- chalcopyrite magnesium silicon arsenide (I$\bar{4}$2d, #122), +1.8% shear strain between [001] and [100]: r2SCAN (remark: without LO-TO splitting) top zone-centre optical mode 393 cm-1
- MoNi3 (I4/mmm), on the lattice of MoPt3: EAM (force field) (remark: without LO-TO splitting) top zone-centre optical mode 154 cm-1
- Ba$_2$Au$_2$Sn (Immm, #71), -1.5% biaxial strain in the (100) plane: HSE06 (remark: without LO-TO splitting) top zone-centre optical mode 109 cm-1
- NbCoSi (F$\bar{4}$3m, #216): HSE06 (remark: without LO-TO splitting) top zone-centre optical mode 344 cm-1
- chalcopyrite zinc silicon arsenide: PBEsol (remark: without LO-TO splitting) top zone-centre optical mode 392 cm-1
- HfPtS$_2$Se$_2$ (C2/m, #12): r2SCAN+rVV10 (remark: without LO-TO splitting) top zone-centre optical mode 333 cm-1
- Cu$_2$HgSiS$_4$ (Pc, #7), +3% shear strain between [001] and [010]: r2SCAN (remark: without LO-TO splitting) top zone-centre optical mode 512 cm-1
- CdLa$_3$O (Pm$\bar{3}$m, #221), -1% uniaxial strain along [110]: PBEsol (remark: without LO-TO splitting) top zone-centre optical mode 367 cm-1